{"formula": "aqueous [Sr(C2H4NO2)(H2O)7]⁺", "case": "dodecahedral, singlet, ligand bound by 1 carboxyl O; ligand, in any protonation state: glycinate", "xc": "ωB97M-V/SMD//B3LYP-D4 with no outer waters", "Sr charge in Knizia's intrinsic atomic orbital scheme [e]": 1.78, "intrinsic atomic orbital charge on the glycinate ligand [e]": -0.72, "⟨q_IAO⟩ of the H₂O ligands [e]": -0.01, "IAO partial charge of the most positively charged hydrogen atom [e]": 0.426}